DFT results

LaScSi2O7 (C2, No. 5) | DFT-PBEsol | ⟨d⟩ from the La site to its 6 NNs 2.421 Å
B1 lead(II) selenide, biaxially strained by -2% in the (111) plane | DFT-PBEsol | softest optical mode frequency at q = 0 (negative if unstable) 55.91 cm^-1